Calculated properties

According to hybrid DFT (HSE06), Hg on Ga's site in zinc-blende GaP (F-43m) (in its lowest form at each charge) (remark: not checked against measurements) has a formation energy relative to the unstrained crystal at -1.5% hydrostatic volume strain, charge -1, Fermi energy at the valence band edge of 69 meV, a formation energy relative to the unstrained crystal at +1.5% hydrostatic volume strain, charge -1, Fermi energy at the valence band edge of -68 meV, a formation energy relative to the unstrained crystal at -2% biaxial strain in the (001) plane, most stable orientation, defect charge -1, Fermi energy at the valence band edge of 18 meV, a formation energy relative to the unstrained crystal at +2% biaxial strain in the (001) plane, most stable orientation, defect charge -1, Fermi energy at the valence band edge of -246 meV, a change in defect formation energy at -1% strain under uniaxial stress along [110] for charge state -1, most favorable orientation, Fermi level at the VBM of -36 meV and a change in defect formation energy at +1% strain under uniaxial stress along [110] for charge state -1, most favorable orientation, Fermi level at the VBM of -60 meV.
At the hybrid DFT (HSE06) level, Co on Zn's site in zinc-blende ZnSe (F-43m) (in its lowest form at each charge) (remark: not checked against measurements) shows a ΔE^f (q = 0, hydrostatic, ΔV/V_0 = -1.5%) of -6 meV, a ΔE^f (q = 0, hydrostatic, ΔV/V_0 = +1.5%) of 5 meV, a formation enthalpy change of the defect in charge state 0 with -2% equibiaxial strain in the (001) plane of -8 meV, a formation enthalpy change of the defect in charge state 0 with +2% equibiaxial strain in the (001) plane of 5 meV, a strain-induced shift in formation energy for charge state q = 0, uniaxial stress along [110], ε = -1% of -2 meV and a strain-induced shift in formation energy for charge state q = 0, uniaxial stress along [110], ε = +1% of 1 meV.
At the hybrid DFT (HSE06) level, the (Be_Si–Be_Si) defect complex in 4H-SiC (P6₃mc) (minimum-energy configuration at every charge state) (remark: not checked against measurements) shows a ΔE^f (q = 0, hydrostatic, ΔV/V_0 = -1.5%) of -18 meV, a ΔE^f (q = 0, hydrostatic, ΔV/V_0 = +1.5%) of 4 meV, an E_form(ε = -1%) − E_form(ε = 0), uniaxial σ ∥ [100], q = 0, lowest-energy orientation of -82 meV and an E_form(ε = +1%) − E_form(ε = 0), uniaxial σ ∥ [100], q = 0, lowest-energy orientation of -16 meV.
According to hybrid DFT (HSE06), the (Ga_Al–Hf_Al) defect complex in alpha-Al₂O₃ (minimum-energy configuration at every charge state) (remark: not checked against measurements) has a formation energy relative to the unstrained crystal at -1.5% hydrostatic volume strain, charge -1, Fermi energy at the valence band edge of 531 meV, a formation energy relative to the unstrained crystal at +1.5% hydrostatic volume strain, charge -1, Fermi energy at the valence band edge of -518 meV, a ΔE_form (-2% biaxial strain, (001) plane, q = -1, E_F at VBM) of 1221 meV, a ΔE_form (+2% biaxial strain, (001) plane, q = -1, E_F at VBM) of -1403 meV, a formation energy change ΔE_form at the VBM for defect charge -1 (uniaxial stress ∥ [100], -1% strain) of 209 meV and a formation energy change ΔE_form at the VBM for defect charge -1 (uniaxial stress ∥ [100], +1% strain) of -251 meV.
At the hybrid DFT (HSE06) level, the (F_O–Y_La) defect complex in hexagonal La₂O₃ (P3̄m1) (minimum-energy configuration at every charge state) (remark: not checked against measurements) shows a formation energy relative to the unstrained crystal at -1.5% hydrostatic volume strain, charge -1, Fermi energy at the valence band edge of 66 meV, a formation energy relative to the unstrained crystal at +1.5% hydrostatic volume strain, charge -1, Fermi energy at the valence band edge of -78 meV, a ΔE_form (-2% biaxial strain, (001) plane, q = -1, E_F at VBM) of 143 meV, a ΔE_form (+2% biaxial strain, (001) plane, q = -1, E_F at VBM) of -265 meV, a change in defect formation energy at -1% strain under uniaxial stress along [100] for charge state -1, most favorable orientation, Fermi level at the VBM of -39 meV and a change in defect formation energy at +1% strain under uniaxial stress along [100] for charge state -1, most favorable orientation, Fermi level at the VBM of -47 meV.
According to hybrid DFT (HSE06), the (Nb_Zr–Sc_Zr) defect complex in monoclinic ZrO₂ (P2₁/c) (minimum-energy configuration at every charge state) (remark: the pair may not be bound; the supercell may bias an open shell's anisotropy; not checked against measurements) has a formation energy relative to the unstrained crystal at -1.5% hydrostatic volume strain, charge -2, Fermi energy at the valence band edge of 42 meV, a formation energy relative to the unstrained crystal at +1.5% hydrostatic volume strain, charge -2, Fermi energy at the valence band edge of -5 meV, a ΔE_form (-2% biaxial strain, (001) plane, q = -2, E_F at VBM) of 238 meV, a ΔE_form (+2% biaxial strain, (001) plane, q = -2, E_F at VBM) of -157 meV, a formation energy change ΔE_form at the VBM for defect charge -2 (uniaxial stress ∥ [100], -1% strain) of 84 meV and a formation energy change ΔE_form at the VBM for defect charge -2 (uniaxial stress ∥ [100], +1% strain) of -80 meV.
According to hybrid DFT (HSE06), the (S_As–Zn_Ga) defect complex in ZB GaAs (minimum-energy configuration at every charge state) has a ΔE^f (q = 0, hydrostatic, ΔV/V_0 = -1.5%) of -31 meV, a ΔE^f (q = 0, hydrostatic, ΔV/V_0 = +1.5%) of 28 meV, a formation energy shift for q = 0 under -2% in-plane biaxial strain on (001), energetically preferred orientation of -57 meV, a formation energy shift for q = 0 under +2% in-plane biaxial strain on (001), energetically preferred orientation of 36 meV, an E_form(ε = -1%) − E_form(ε = 0), uniaxial σ ∥ [110], q = 0, lowest-energy orientation of -13 meV and an E_form(ε = +1%) − E_form(ε = 0), uniaxial σ ∥ [110], q = 0, lowest-energy orientation of 10 meV.
At the hybrid DFT (HSE06) level, the (Si_Hf–Ta_Hf) defect complex in monoclinic HfO₂ (P2₁/c) (minimum-energy configuration at every charge state) (remark: not checked against measurements) shows a formation energy relative to the unstrained crystal at -1.5% hydrostatic volume strain, charge -1, Fermi energy at the valence band edge of 96 meV, a formation energy relative to the unstrained crystal at +1.5% hydrostatic volume strain, charge -1, Fermi energy at the valence band edge of -77 meV, a ΔE_form (-2% biaxial strain, (001) plane, q = -1, E_F at VBM) of -132 meV, a ΔE_form (+2% biaxial strain, (001) plane, q = -1, E_F at VBM) of -28 meV, a formation energy change ΔE_form at the VBM for defect charge -1 (uniaxial stress ∥ [100], -1% strain) of 104 meV and a formation energy change ΔE_form at the VBM for defect charge -1 (uniaxial stress ∥ [100], +1% strain) of -107 meV.
At the hybrid DFT (HSE06) level, the (Ca_Ga–Li_Ga) defect complex in β-Ga₂O₃ (C2/m) (minimum-energy configuration at every charge state) (remark: the supercell may bias an open shell's anisotropy; not checked against measurements) shows a ΔE^f (q = 0, hydrostatic, ΔV/V_0 = -1.5%) of 234 meV, a ΔE^f (q = 0, hydrostatic, ΔV/V_0 = +1.5%) of -254 meV, a formation enthalpy change of the defect in charge state 0 with -2% equibiaxial strain in the (001) plane of 505 meV, a formation enthalpy change of the defect in charge state 0 with +2% equibiaxial strain in the (001) plane of -665 meV, a strain-induced shift in formation energy for charge state q = 0, uniaxial stress along [100], ε = -1% of 94 meV and a strain-induced shift in formation energy for charge state q = 0, uniaxial stress along [100], ε = +1% of -103 meV.
According to hybrid DFT (HSE06), the (In_Zn–N_O) defect complex in wurtzite ZnO (minimum-energy configuration at every charge state) (remark: not checked against measurements) has a ΔE^f (q = 0, hydrostatic, ΔV/V_0 = -1.5%) of 105 meV, a ΔE^f (q = 0, hydrostatic, ΔV/V_0 = +1.5%) of -101 meV, a formation enthalpy change of the defect in charge state 0 with -2% equibiaxial strain in the (001) plane of 161 meV, a formation enthalpy change of the defect in charge state 0 with +2% equibiaxial strain in the (001) plane of -157 meV, an E_form(ε = -1%) − E_form(ε = 0), uniaxial σ ∥ [100], q = 0, lowest-energy orientation of 22 meV and an E_form(ε = +1%) − E_form(ε = 0), uniaxial σ ∥ [100], q = 0, lowest-energy orientation of -22 meV.
According to hybrid DFT (HSE06), the (Al_Si–F_O) defect complex in zircon-type ZrSiO₄ (minimum-energy configuration at every charge state) (remark: not checked against measurements) has a ΔE^f (q = 0, hydrostatic, ΔV/V_0 = -1.5%) of 89 meV, a ΔE^f (q = 0, hydrostatic, ΔV/V_0 = +1.5%) of -89 meV, a formation enthalpy change of the defect in charge state 0 with -2% equibiaxial strain in the (001) plane of 63 meV, a formation enthalpy change of the defect in charge state 0 with +2% equibiaxial strain in the (001) plane of -42 meV, an E_form(ε = -1%) − E_form(ε = 0), uniaxial σ ∥ [100], q = 0, lowest-energy orientation of -16 meV and an E_form(ε = +1%) − E_form(ε = 0), uniaxial σ ∥ [100], q = 0, lowest-energy orientation of -40 meV.
According to hybrid DFT (HSE06), the (Sr_Hf–Y_Hf) defect complex in ordered Hf₀.₅Zr₀.₅O₂ (Pc) (ordered alloy, ground-state structure in each charge state) (remark: the pair may not be bound; not checked against measurements) has a formation energy relative to the unstrained crystal at -1.5% hydrostatic volume strain, charge -3, Fermi energy at the valence band edge of 493 meV, a formation energy relative to the unstrained crystal at +1.5% hydrostatic volume strain, charge -3, Fermi energy at the valence band edge of -470 meV, a ΔE_form (-2% biaxial strain, (001) plane, q = -3, E_F at VBM) of 746 meV, a ΔE_form (+2% biaxial strain, (001) plane, q = -3, E_F at VBM) of -708 meV, a formation energy change ΔE_form at the VBM for defect charge -3 (uniaxial stress ∥ [100], -1% strain) of 39 meV and a formation energy change ΔE_form at the VBM for defect charge -3 (uniaxial stress ∥ [100], +1% strain) of -44 meV.